Simulation summary

When InZnTlI₂Br₄ (C2) is calculated with DD-PBE0+SOC, the computed minimum direct energy gap is 3.428 eV.